First-principles data

When interstitial H in CaF2 (Fm-3m) (net spin 0 μB at charge +1 and 1 μB at charge 0) is calculated with DD-r2SCAN (remark: one charge is never the lowest (negative U); one vibration describes it poorly; such values missed their lab check), the dimensionless Huang–Rhys coupling constant S for the defect relaxing in charge state +1 from its charge 0 geometry is 92, the energy of the effective phonon mode at charge +1, 1D configuration coordinate for the +1/0 transition is 74 meV and the energy of the effective phonon mode at charge 0, 1D configuration coordinate for the +1/0 transition is 43 meV.
When F on O's site next to interstitial H in α-Al2O3 (R-3c) (net spin 0 μB at charge +2 and 1 μB at charge +1, in a metastable form at charge +2) is calculated with DFT (r2SCAN) (remark: one charge is never the lowest (negative U); the pair isn't bound at some charges; one vibration describes it poorly; such values missed their lab check), the dimensionless Huang–Rhys coupling constant S for the defect relaxing in charge state +2 from its charge +1 geometry is 32, the energy of the effective phonon mode at charge +2, 1D configuration coordinate for the +2/+1 transition is 133 meV and the energy of the effective phonon mode at charge +1, 1D configuration coordinate for the +2/+1 transition is 70 meV.
When a sulfur vacancy in cubic ZnS (net spin 1 μB at charge +1 and 0 μB at charge 0) is calculated with HISS (remark: one charge is never the lowest (negative U); one vibration describes it poorly; such values missed their lab check), the dimensionless Huang–Rhys coupling constant S for the defect relaxing in charge state +1 from its charge 0 geometry is 140, the energy of the effective phonon mode at charge +1, 1D configuration coordinate for the +1/0 transition is 10 meV, the dimensionless Huang–Rhys coupling constant S for the defect relaxing in charge state 0 from its charge +1 geometry is 89, the energy of the effective phonon mode at charge 0, 1D configuration coordinate for the +1/0 transition is 14 meV and the luminescence band width at 0 K for capture of an electron by the defect with charge +1 is 0.25 eV.
When C on O's site next to F on O's site in α-quartz SiO2 (P3221) (net spin 1 μB at charge +2 and 0 μB at charge +1, in a metastable form at charge +1) is calculated with DFT (r2SCAN) (remark: one charge is never the lowest (negative U); a lower electronic state was found; the pair isn't bound at some charges; one vibration describes it poorly; such values missed their lab check), the dimensionless Huang–Rhys coupling constant S for the defect relaxing in charge state +2 from its charge +1 geometry is 40, the energy of the effective phonon mode at charge +2, 1D configuration coordinate for the +2/+1 transition is 47 meV, the dimensionless Huang–Rhys coupling constant S for the defect relaxing in charge state +1 from its charge +2 geometry is 56, the energy of the effective phonon mode at charge +1, 1D configuration coordinate for the +2/+1 transition is 38 meV and the luminescence band width at 0 K for capture of an electron by the defect with charge +2 is 0.57 eV.
When an oxygen vacancy adjacent to calcium incorporated on the gallium sublattice in beta-Ga₂O₃ (on the O site with 3 Ga neighbours at a mean 1.91 Å and the Ga site with 6 O neighbours at a mean 2.00 Å, net spin 0 μB at charge +1 and 1 μB at charge 0) is calculated with hybrid DFT (HSE06) (remark: one charge is never the lowest (negative U); one vibration describes it poorly; such values missed their lab check), the dimensionless Huang–Rhys coupling constant S for the defect relaxing in charge state +1 from its charge 0 geometry is 94, the energy of the effective phonon mode at charge +1, 1D configuration coordinate for the +1/0 transition is 19 meV and the energy of the effective phonon mode at charge 0, 1D configuration coordinate for the +1/0 transition is 24 meV.
When scandium incorporated on the gallium sublattice adjacent to fluorine incorporated on the nitrogen sublattice in wurtzite GaN (P6₃mc, #186) (net spin 0 μB at charge +2 and 1 μB at charge +1) is calculated with HISS (remark: one charge is never the lowest (negative U); one vibration describes it poorly; from an extrapolated curve; such values missed their lab check), the dimensionless Huang–Rhys coupling constant S for the defect relaxing in charge state +1 from its charge +2 geometry is 48.
We ran DD-r2SCAN on the hydrogen interstitial adjacent to calcium incorporated on the aluminum sublattice in wurtzite AlN (P6₃mc, #186) (net spin 0 μB at charge 0 and 1 μB at charge -1, in a metastable form at charge -1) (remark: one charge is never the lowest (negative U); one vibration describes it poorly; such values missed their lab check) and found that its dimensionless Huang–Rhys coupling constant S for the defect relaxing in charge state 0 from its charge -1 geometry is 24, its energy of the effective phonon mode at charge 0, 1D configuration coordinate for the 0/-1 transition is 161 meV, its energy of the effective phonon mode at charge -1, 1D configuration coordinate for the 0/-1 transition is 76 meV and its full width at half maximum of the emission band at 0 K for hole capture at charge -1 is 1.08 eV.
We ran hybrid DFT (HSE06) on carbon incorporated on the silicon sublattice adjacent to boron incorporated on the silicon sublattice in β-Si₃N₄ (net spin 1 μB at charge -2 and 0 μB at charge -3) (remark: the pair isn't bound at some charges; one vibration describes it poorly; such values missed their lab check) and found that its dimensionless Huang–Rhys coupling constant S for the defect relaxing in charge state -2 from its charge -3 geometry is 32, its energy of the effective phonon mode at charge -2, 1D configuration coordinate for the -2/-3 transition is 81 meV, its dimensionless Huang–Rhys coupling constant S for the defect relaxing in charge state -3 from its charge -2 geometry is 20, its energy of the effective phonon mode at charge -3, 1D configuration coordinate for the -2/-3 transition is 89 meV and its full width at half maximum of the emission band at 0 K for hole capture at charge -3 is 0.66 eV.
We ran HISS on a substitutional oxygen dopant in diamond cubic Si (net spin 1 μB at charge +1 and 0 μB at charge 0) (remark: it has rearranged away from the named sites; a lower electronic state was found; one vibration describes it poorly; from an extrapolated curve; such values missed their lab check) and found that its dimensionless Huang–Rhys coupling constant S for the defect relaxing in charge state +1 from its charge 0 geometry is 43.
We ran hybrid DFT (HSE06) on Co on Y's site in cubic Y2O3 (Ia-3) (on the Y site with 6 O neighbours at a mean 2.28 Å, net spin 3 μB at charge -1 and 2 μB at charge -2, in a metastable form at charge -1) (remark: one vibration describes it poorly; such values missed their lab check) and found that its dimensionless Huang–Rhys coupling constant S for the defect relaxing in charge state -1 from its charge -2 geometry is 59, its energy of the effective phonon mode at charge -1, 1D configuration coordinate for the -1/-2 transition is 22 meV, its dimensionless Huang–Rhys coupling constant S for the defect relaxing in charge state -2 from its charge -1 geometry is 66 and its energy of the effective phonon mode at charge -2, 1D configuration coordinate for the -1/-2 transition is 20 meV.
When the nitrogen interstitial in ordered Hf₀.₅Zr₀.₅O₂ (Pc, #7) (net spin 0 μB at charge +5 and 1 μB at charge +4, in a metastable form at charge +4) is calculated with DFT (r2SCAN) (remark: a lower electronic state was found; one charge is never the lowest (negative U); an unsure charge correction; one vibration describes it poorly; one charge would lose its carrier to a band; a lower structure may be missing; such values missed their lab check), the dimensionless Huang–Rhys coupling constant S for the defect relaxing in charge state +5 from its charge +4 geometry is 18, the energy of the effective phonon mode at charge +5, 1D configuration coordinate for the +5/+4 transition is 49 meV and the energy of the effective phonon mode at charge +4, 1D configuration coordinate for the +5/+4 transition is 36 meV.
We ran HISS on interstitial P in zinc-blende InP (F-43m) (net spin 0 μB at charge +3 and 1 μB at charge +2) (remark: one charge is never the lowest (negative U); one vibration describes it poorly; such values missed their lab check) and found that its dimensionless Huang–Rhys coupling constant S for the defect relaxing in charge state +3 from its charge +2 geometry is 26, its energy of the effective phonon mode at charge +3, 1D configuration coordinate for the +3/+2 transition is 24 meV, its dimensionless Huang–Rhys coupling constant S for the defect relaxing in charge state +2 from its charge +3 geometry is 46, its energy of the effective phonon mode at charge +2, 1D configuration coordinate for the +3/+2 transition is 19 meV and its luminescence band width at 0 K for capture of an electron by the defect with charge +3 is 0.19 eV.
When Cl on Te's site in ZnTe (F-43m) (net spin 1 μB at charge 0 and 0 μB at charge -1) is calculated with hybrid DFT (HSE06) (remark: one charge is never the lowest (negative U); one vibration describes it poorly; from an extrapolated curve; such values missed their lab check), the dimensionless Huang–Rhys coupling constant S for the defect relaxing in charge state -1 from its charge 0 geometry is 81.
We ran HISS on an oxygen self-interstitial adjacent to the hydrogen interstitial in monoclinic HfO₂ (net spin 1 μB at charge -2 and 0 μB at charge -3, in a metastable form at charge -3) (remark: one charge is never the lowest (negative U); the pair isn't bound at some charges; one vibration describes it poorly; from an extrapolated curve; such values missed their lab check) and found that its dimensionless Huang–Rhys coupling constant S for the defect relaxing in charge state -3 from its charge -2 geometry is 91.
We ran DFT (r2SCAN) on an oxygen self-interstitial adjacent to aluminum incorporated on the gallium sublattice in InGaZnO₄ (P2/m, #10) (with its cations ordered, net spin 1 μB at charge -1 and 0 μB at charge -2, in a metastable form at charge -2) (remark: one charge is never the lowest (negative U); the pair isn't bound at some charges; one vibration describes it poorly; such values missed their lab check) and found that its dimensionless Huang–Rhys coupling constant S for the defect relaxing in charge state -1 from its charge -2 geometry is 38, its energy of the effective phonon mode at charge -1, 1D configuration coordinate for the -1/-2 transition is 20 meV, its dimensionless Huang–Rhys coupling constant S for the defect relaxing in charge state -2 from its charge -1 geometry is 48, its energy of the effective phonon mode at charge -2, 1D configuration coordinate for the -1/-2 transition is 29 meV and its full width at half maximum of the emission band at 0 K for hole capture at charge -2 is 0.35 eV.
We ran DD-r2SCAN on a zinc vacancy adjacent to nitrogen incorporated on the oxygen sublattice in wurtzite ZnO (net spin 1 μB at charge +2 and 2 μB at charge +1) (remark: one charge is never the lowest (negative U); the same atoms are lower as another defect; it has rearranged away from the named sites; one vibration describes it poorly; from an extrapolated curve; such values missed their lab check) and found that its dimensionless Huang–Rhys coupling constant S for the defect relaxing in charge state +2 from its charge +1 geometry is 46 and its dimensionless Huang–Rhys coupling constant S for the defect relaxing in charge state +1 from its charge +2 geometry is 150.